DFT results

PBEsol ΔSCF on r²SCAN+rVV10 geometries gives a C atom (in C4H10Al; bonded to 3 H and C; one of 2 alike) of reacted AlEt3 (split into C4H11AlO (with OH from the slab, with no bond to the surface) and C2H5 (on Si)) on Si0.5Ge0.5(100), with OH on each dimer's Si and H on its Ge, on alternate sides of the row (coverage 0.82 per nm²) (remark: its lab check passed, but had no case like this; one random arrangement of the alloy; other products may be lower) a binding energy E<sub>b</sub> of the carbon 1s level with respect to the vacuum level of the surface without adsorbates (calibrated to one measured line) of 289.37 eV. PBEsol ΔSCF on r²SCAN+rVV10 geometries gives a C atom (in C9H21O3Ti; bonded to 3 H and C; one of 6 alike) of the adsorbed product of the step O-H* + Ti(OiPr)4 → O-Ti(OiPr)3* + iPrOH on hydroxylated cubic bixbyite In<sub>2</sub>O<sub>3</sub>(111) (3.4 bridging OH/nm²) (coverage 0.56 per nm²) (remark: its lab check passed, but had no case like this; the product may have lower forms) a binding energy E<sub>b</sub> of the carbon 1s level with respect to the vacuum level of the surface without adsorbates (calibrated to one measured line) of 289.35 eV. r²SCAN ΔSCF on r²SCAN+rVV10 geometries predicts that a C atom (in C6H12NSi2; bonded to 3 H and Si; C-Si 1.87 Å; one of 2 alike) of reacted SiMe3(NHSiMe3) (split into C6H12NSi2 (on Ti) and 7 × H (on Ti)) on adsorbate-free Ti (0001) facet (coverage 0.84 per nm²) (remark: its lab check passed, but had no case like this; other products may be lower; the hole is probably overscreened in this small cell; a charge-transfer final state, so the main line may lie higher) has a C 1s core-level binding energy relative to E<sub>F</sub> (calibrated against one experimental peak) of 284.44 eV. r²SCAN ΔSCF on r²SCAN+rVV10 geometries gives a C atom (in a molecule with no bond to the surface; bonded to H and 2 C; one of 5 alike) of intact adsorbed SiPh(OMe)3 on hydroxylated α-Al2O3(0001), with 15.3 bridging OH per nm² (coverage 0.73 per nm²) (remark: its lab check passed, but had no case like this) a binding energy E<sub>b</sub> of the carbon 1s level with respect to the vacuum level of the surface without adsorbates (calibrated to one measured line) of 289.72 eV. PBEsol ΔSCF on r²SCAN+rVV10 geometries gives a C atom (bonded to H and 2 C, and to 2 W of the surface) of intact adsorbed Mo(C6H6)2 on adsorbate-free W (110) facet (coverage 0.88 per nm²) (remark: its lab check passed, but had no case like this; partly dissociated, with a bond stretched by over 18%) a C 1s core-level binding energy relative to E<sub>F</sub> (calibrated against one experimental peak) of 284.58 eV. r²SCAN ΔSCF on r²SCAN+rVV10 geometries gives a C atom (in a molecule with no bond to the surface; bonded to 2 H, N and C; one of 4 alike) of intact adsorbed Zr(NEtMe)4 on (101) face of alpha-cristobalite SiO<sub>2</sub> with 2.4 O-bound trimethylsilyl groups and 2.4 OH groups per square nanometre (coverage 0.61 per nm²) (remark: its lab check passed, but had no case like this; one of several forms of this termination) a binding energy E<sub>b</sub> of the carbon 1s level with respect to the vacuum level of the surface without adsorbates (calibrated to one measured line) of 290.18 eV. r²SCAN ΔSCF on r²SCAN+rVV10 geometries gives a C atom (in CH3; bonded to 3 H, and to Si of the surface) of reacted SiHMe3 (split into C2H7Si (on N and Si) and CH3 (on Si)) on beta-Si<sub>3</sub>N<sub>4</sub> (0001) (clean surface) (coverage 0.67 per nm²) (remark: its lab check passed, but had no case like this; the surface is metastable, as it has a lower form; other products may be lower) a binding energy E<sub>b</sub> of the carbon 1s level with respect to the vacuum level of the surface without adsorbates (calibrated to one measured line) of 289.24 eV. PBEsol ΔSCF on r²SCAN+rVV10 geometries gives a C atom (in C2H7N, which has no bond to the surface; bonded to 3 H and N; one of 2 alike) of reacted Hf(NMe2)4 (split into C6H19HfN3 (with H from the slab, on Hf and O) and C2H7N (with H from the slab, with no bond to the surface)) on hydroxyl-terminated monoclinic HfO<sub>2</sub> (-111) (terminal OH: 2.3 nm⁻², bridging OH: 2.3 nm⁻², H<sub>2</sub>O: 2.3 nm⁻²) (coverage 0.76 per nm²) (remark: its lab check passed, but had no case like this; other products may be lower) a binding energy E<sub>b</sub> of the carbon 1s level with respect to the vacuum level of the surface without adsorbates (calibrated to one measured line) of 291.15 eV. PBEsol ΔSCF on r²SCAN+rVV10 geometries predicts that a C atom (in C2H6N; bonded to 3 H and N; one of 2 alike) of the adsorbed product of the step Ta(NMe2)5 → Ta(NMe2)4* + NMe2* on bare Cu(111) (coverage 1.14 per nm²) (remark: its lab check passed, but had no case like this; the product may have lower forms; the hole is probably overscreened in this small cell) has a C 1s core-level binding energy relative to E<sub>F</sub> (calibrated against one experimental peak) of 285.26 eV. r²SCAN ΔSCF on r²SCAN+rVV10 geometries gives a C atom (in C7H18NSi, which has no bond to the surface; bonded to 3 H and Si; C-Si 1.85 Å; one of 2 alike) of reacted trimethyl(pyrrolidino)silane (turned into C7H18NSi (with H from the slab, with no bond to the surface)) on hydroxyl-covered anatase TiO<sub>2</sub>(001) with a terminal OH density of 4.7 × 10¹⁴ cm⁻² (coverage 0.78 per nm²) (remark: its lab check passed, but had no case like this; the real surface's full reconstruction is left out; other products may be lower) a binding energy E<sub>b</sub> of the carbon 1s level with respect to the vacuum level of the surface without adsorbates (calibrated to one measured line) of 290.35 eV. RPBE ΔSCF on r²SCAN+rVV10 geometries predicts that a C atom (bonded to 3 H and C; one of 2 alike) of intact adsorbed iPrOH on adsorbate-free Pt (111) facet (coverage 0.94 per nm²) has a C 1s core-level binding energy relative to E<sub>F</sub> (calibrated against one experimental peak) of 284.16 eV. RPBE ΔSCF on r²SCAN+rVV10 geometries predicts that a C atom (in CH3; bonded to 3 H, and to Si of the surface) of reacted AlMeCl2 (split into AlCl2 (on Co) and CH3 (on Si)) on adsorbate-free CoSi<sub>2</sub>(111) cut to expose an intact Si-Co-Si sandwich layer (coverage 0.91 per nm²) (remark: its lab check passed, but had no case like this; other products may be lower) has a C 1s core-level binding energy relative to E<sub>F</sub> (calibrated against one experimental peak) of 283.08 eV. RPBE ΔSCF on r²SCAN+rVV10 geometries predicts that a C atom (bonded to O and 3 C; C-O 1.44 Å, C-C 1.53 Å; one of 3 alike) of intact adsorbed Hf(OtBu)4 on bare Mo(110) (coverage 0.65 per nm²) (remark: its lab check passed, but had no case like this) has a C 1s core-level binding energy relative to E<sub>F</sub> (calibrated against one experimental peak) of 286.78 eV. r²SCAN ΔSCF on r²SCAN+rVV10 geometries gives a C atom (in C9H21O3Ti; bonded to H, O and 2 C; one of 3 alike) of the adsorbed product of the step O-H* + Ti(OiPr)4 → O-Ti(OiPr)3* + iPrOH on OH- and H-passivated Ge(100)-2×1 (one of each per dimer, OH lining one side of the row and H the other) (coverage 0.78 per nm²) (remark: its lab check passed, but had no case like this; the product may have lower forms) a binding energy E<sub>b</sub> of the carbon 1s level with respect to the vacuum level of the surface without adsorbates (calibrated to one measured line) of 291.27 eV. r²SCAN ΔSCF on r²SCAN+rVV10 geometries predicts that a C atom (bonded to H, 2 C and Ru; one of 5 alike) of intact adsorbed RuCp2 on clean NiSi(010) (Pnma setting, b the shortest axis) (coverage 0.89 per nm²) (remark: its lab check passed, but had no case like this; the thin slab distorts; the surface is metastable, as it has a lower form; partly dissociated, with a bond stretched by over 18%) has a C 1s core-level binding energy relative to E<sub>F</sub> (calibrated against one experimental peak) of 284.91 eV. HSE06 ΔSCF on r²SCAN+rVV10 geometries predicts that a C atom (bonded to 2 H, C and Al; one of 2 alike) of intact adsorbed AlEt3 on bare AlN(10-10) (coverage 1.08 per nm²) (remark: its lab check passed, but had no case like this; partly dissociated, with a bond stretched by over 18%; at best metastable, as a reacted form is lower) has a binding energy E<sub>b</sub> of the carbon 1s level with respect to the vacuum level of the surface without adsorbates (calibrated to one measured line) of 288.60 eV.